Calculated properties

DFT (PBEsol) predicts that a Mo dopant on a Ta site (MoTa) in tantalum pentoxide (Cmmm) (site fraction 1/8) has a total spin magnetic moment of the cell of 1 μ_B and a max. atomic spin moment m<sub>s</sub> of 0.382 μ_B.
DFT (PBE) predicts that a Cd dopant on a Cu site (CdCu) in CaCuP (P6<sub>3</sub>/mmc) (25% Cd doping) has a DOS near E<sub>F</sub> (about ±0.4 eV) of 0.248 states/eV per atom.
DFT (PBEsol) predicts that the (11-20) surface of CaBe2As2 (P-3m1) (3.9 Å film) has an ionization energy of 4.54 eV.
DFT (PBE) gives a (100) slab of CsLiBr<sub>2</sub> (P4/nmm) (t<sub>film</sub> = 10.5 Å) a computed E<sub>g</sub> of 4.24 eV.
DFT (PBE) predicts that an Ag dopant on an Ir site (AgIr) in RuIr (R-3m) (site fraction 1/16) has a DOS near E<sub>F</sub> (about ±0.4 eV) of 1.009 states/eV per atom.
MACE-MPA-0 (machine-learned potential) gives an Ag dopant on a Ni site (AgNi) (next to 1 Ge, 6 Ni and 6 Si) in Ni<sub>4</sub>GeSi<sub>3</sub> (R3) (site fraction 1/16) a substitution energy of 2.54 eV.
DFT-LDA gives a (100) slab of HfSnO<sub>4</sub> (P2<sub>1</sub>/m) (t<sub>film</sub> = 11.3 Å) a CBM depth below vacuum of 5.18 eV.
DFT (PBE) gives the (11-20) surface of B2NP (R3m) (7.2 Å film) (remark: doubtful: it includes the strain energy of another functional's geometry) a specific surface energy of 0.54 J/m^2.
DFT (PBE) predicts that a neutral O vacancy (VO) (next to 1 Ge, 1 Si and 1 Sn) in Sn<sub>2</sub>GeSiO<sub>8</sub> (Cmmm) (24-atom cell, chemical potentials of the pure elements) (remark: doubtful: it includes the strain energy of another functional's geometry) has a formation energy E<sub>f</sub> of 3.46 eV.
PBE+D3(BJ) predicts that Y2Bi2Se3Te3 (Cm) has a cell volume per atom of 30.4 Å^3/atom.
DFT (PBEsol) gives a neutral Nb vacancy (VNb) in Li<sub>2</sub>TaNbO<sub>6</sub> (R3) (supercell size: 40 atoms) an average outward breathing displacement of the defect's nearest neighbours of 0.276 Å and a maximum change in position of a host atom of 0.667 Å.
WC predicts that InAl<sub>3</sub>O<sub>6</sub> (R3) has a computed largest energy gap near the Fermi level of 3.430 eV and a computed HOMO-LUMO gap of 3.430 eV.